Calculations on beta-MoGe2 (I4/mmm) (-3.6% uniaxial strain along [100]) with rSCAN yield a density of states within about 0.2 eV of the Fermi energy of 0.222 states/eV per atom, an average electron speed at the Fermi level of 4.082 10⁵ m/s, a strain energy per atom of 19.03 meV per atom and a σ_uniaxial (tensile > 0) of -11.23 GPa.